Calculated properties

GGA-PBEsol gives the (110) surface of Ta3WMo2 (P4/mmm) (6.8 Å film) a surface energy of 3.1 J m⁻².
GGA-PBEsol gives the (110) surface of ScHfRuCo (F-43m) (8.9 Å film) a surface energy of 2.2 J m⁻².
MACE-MPA-0 (machine-learned potential) gives a (001)-oriented surface of rock-salt uranium monoarsenide (8.5-Å-thick slab) a surface energy of 1.0 J m⁻².
WC gives the (110) surface of PtGe2 (Pnnm) (16.9 Å film) (remark: doubtful: it includes the strain energy of another functional's geometry) a surface energy of 1.0 J m⁻².
SevenNet-l3i5 (machine-learned potential) gives a (010)-oriented surface of Hf3Pt2PdZnIn2 (Amm2, No. 38) (6.4-Å-thick slab) a surface energy of 1.1 J m⁻².
HSE gives the (10-10) surface of Ti2CuAl3 (P63/mmc) (13.3 Å film) (remark: doubtful: it includes the strain energy of another functional's geometry) a surface energy of 1.8 J m⁻².
revTPSS gives a (001)-oriented surface of GeSiO4 (P-42_1m, No. 113) (16.8-Å-thick slab) (remark: doubtful: it includes the strain energy of another functional's geometry) a surface energy of 2.6 J m⁻².
HSE03 predicts that a (100)-oriented surface of NbRu3 (I4/mmm, No. 139) (7.7-Å-thick slab) (remark: doubtful: it includes the strain energy of another functional's geometry) has a surface energy of 2.9 J m⁻².
BEEF-vdW predicts that a (100)-oriented surface of Sr2TiO3F2 (P4/nmm, No. 129) (3.8-Å-thick slab) (remark: doubtful: it includes the strain energy of another functional's geometry) has a surface energy of 0.5 J m⁻².
LDA predicts that the (110) surface of Zr3InC (C2/m) (8.4 Å film) (remark: doubtful: it includes the strain energy of another functional's geometry) has a surface energy of 2.0 J m⁻².
r²SCAN gives a (10-11)-oriented surface of Sc4HfAl2 (R-3m, No. 166) (4.1-Å-thick slab) a surface energy of 1.6 J m⁻².
LDA predicts that the (101) surface of NbSn2 (I4/mcm) (6.5 Å film) (remark: doubtful: it includes the strain energy of another functional's geometry) has a surface energy of 1.3 J m⁻².
HSE gives a (101)-oriented surface of pentavanadium trisilicide (I4/mcm, No. 140) (4.2-Å-thick slab) (remark: doubtful: it includes the strain energy of another functional's geometry) a surface energy of 2.4 J m⁻².
PET-MAD-S 1.6 (machine-learned potential) gives the (11-20) surface of Cd5SSe3Te (R3m) (8.6 Å film) a surface energy of 0.3 J m⁻².
r²SCAN gives a (10-10)-oriented surface of LaScPd2Ga2 (P-3m1, No. 164) (15.4-Å-thick slab) a surface energy of 1.5 J m⁻².
GGA-PBEsol gives a (10-10)-oriented surface of MgYNi2Ga2 (P-3m1, No. 164) (3.6-Å-thick slab) a surface energy of 1.8 J m⁻².
r²SCAN predicts that a (10-10)-oriented surface of Ru2IrO6 (P-3m1, No. 164) (11.9-Å-thick slab) has a surface energy of 1.6 J m⁻².
GGA-PBEsol gives a (100)-oriented surface of Li2ZnSiS4 (I-4, No. 82) (8.3-Å-thick slab) a surface energy of 0.6 J m⁻².
GGA-PBEsol gives a (11-20)-oriented surface of BaMoSbO6 (P312, No. 149) (8.1-Å-thick slab) a surface energy of 0.5 J m⁻².
r²SCAN predicts that a (010)-oriented surface of Hg2Zn3Se4Te (Imm2, No. 44) (4.2-Å-thick slab) has a surface energy of 0.2 J m⁻².
GAM gives a (001)-oriented surface of TlCO2H (Pnna, No. 52) (11.7-Å-thick slab) (remark: doubtful: it includes the strain energy of another functional's geometry) a surface energy of 0.2 J m⁻².
GGA-PBEsol gives a (010)-oriented surface of oP10-iron tetraboride (5.3-Å-thick slab) a surface energy of 4.1 J m⁻².
GGA-PBEsol gives a (11-20)-oriented surface of Cs4ZnAs2 (R-3m, No. 166) (9.2-Å-thick slab) a surface energy of 0.2 J m⁻².
r²SCAN predicts that a (100)-oriented surface of Mo2RhNi (I4/mmm, No. 139) (7.5-Å-thick slab) has a surface energy of 2.8 J m⁻².